First-principles data

With PBE, we obtain for Re2MnB3 (Cmcm) a net spin moment of 0.00 Bohr magnetons per atom. With HSEsol, we obtain for CsAuBrCl2 (I4/mmm) a net spin moment of 0.00 Bohr magnetons per atom. With r2SCAN, we obtain for Sc2Mo3Si4 (Pnma) a net spin moment of 0.00 Bohr magnetons per atom. With PBE, we obtain for Pu3Hf6C5 (R-3m) a net spin moment of 0.00 Bohr magnetons per atom. With r2SCAN, we obtain for Li2IrGa (F-43m) a net spin moment of 0.00 Bohr magnetons per atom. With r2SCAN, we obtain for Li5Mn3Sb4 (P-43m) a net spin moment of 1.17 Bohr magnetons per atom. With r2SCAN+U, we obtain for Na7Fe6O13 (R-3) (remark: the magnetic order is undecided) a net spin moment of 0.42 Bohr magnetons per atom. With r2SCAN, we obtain for Ta2Co3OsBe2 (Pn-3m) a net spin moment of 0.00 Bohr magnetons per atom. With r2SCAN, we obtain for FePtCu (Imm2) a net spin moment of 1.18 Bohr magnetons per atom. Calculations on Li2HgBr4 (I-4) with HSEsol yield a net spin moment of 0.00 Bohr magnetons per atom. Calculations on Ca3Sc2C7 (I4/mmm) with r2SCAN yield a net spin moment of 0.00 Bohr magnetons per atom. With r2SCAN, we obtain for CsNa2FeAs2 (C2/m) a net spin moment of 0.00 Bohr magnetons per atom. With r2SCAN, we obtain for La(CN2)F (Cmcm) a net spin moment of 0.00 Bohr magnetons per atom. Calculations on MnFeVTe3 (R3m) with PBE yield a net spin moment of 0.00 Bohr magnetons per atom. Calculations on YBe2F7 (Cmmm) with PBE yield a net spin moment of 0.00 Bohr magnetons per atom. With r2SCAN, we obtain for CuFe2S3 (Cc) a net spin moment of 0.00 Bohr magnetons per atom. Calculations on K2Mg(CO3)2 (R-3m) with HSE06 yield a net spin moment of 0.00 Bohr magnetons per atom. With r2SCAN, we obtain for Al2(BO3)F3 (P321) a net spin moment of 0.00 Bohr magnetons per atom. Calculations on CaTaS3 (Cmcm) with r2SCAN yield a net spin moment of 0.05 Bohr magnetons per atom. Calculations on Tl2AgGaF6 (R-3m) with r2SCAN yield a net spin moment of 0.00 Bohr magnetons per atom. With r2SCAN, we obtain for Rb2K4O3 (P-3m1) a net spin moment of 0.00 Bohr magnetons per atom. With PBE, we obtain for TiWP (P-62m) a net spin moment of 0.00 Bohr magnetons per atom. Calculations on KCr2SbO6 (P63/m) with r2SCAN yield a net spin moment of 0.00 Bohr magnetons per atom. Calculations on Cu3FeF6 (P-31m) with r2SCAN yield a net spin moment of 0.00 Bohr magnetons per atom.